Computed values

Calculations on an unsupported 6-cation-layer (010) slab cleaved from ferroelectric o-HfO2 (Pca21) (polar axis ∥ c, double-sided NH3 adsorption at 2 per 26 Å² per face) with r2SCAN+rVV10 (remark: not checked against measurements) yield a spacing between cation layers 1 and 2 (counted from the surface, mean of both faces) of 2.287 Å, a spacing between cation layers 2 and 3 (counted from the surface, mean of both faces) of 2.689 Å and a spacing between cation layers 3 and 4 (counted from the surface, mean of both faces) of 2.319 Å.

Calculations on a free-standing (111) film of 8 cation layers cut from monoclinic (P21/c) ZrO2 (with 4 H2O taken up on each face per 49 Å² cell) with r2SCAN+rVV10 (remark: not checked against measurements) yield a spacing between cation layers 1 and 2 (counted from the surface, mean of both faces) of 2.844 Å, a spacing between cation layers 2 and 3 (counted from the surface, mean of both faces) of 2.843 Å, a spacing between cation layers 3 and 4 (counted from the surface, mean of both faces) of 2.840 Å and a spacing between cation layers 4 and 5 (counted from the surface, mean of both faces) of 2.841 Å.

With r2SCAN+rVV10, we obtain for a free-standing (110) film of 8 cation layers cut from tetragonal (P42/nmc) Hf0.5Zr0.5O2 (indexed on a 3.6 × 3.6 × 5.2 Å cell, Hf and Zr in alternate planes, in-plane lattice relaxed, with areas as cut, bare) (remark: not checked against measurements) a spacing between cation layers 1 and 2 (counted from the surface, mean of both faces) of 2.639 Å, a spacing between cation layers 2 and 3 (counted from the surface, mean of both faces) of 2.581 Å, a spacing between cation layers 3 and 4 (counted from the surface, mean of both faces) of 2.559 Å and a spacing between cation layers 4 and 5 (counted from the surface, mean of both faces) of 2.554 Å.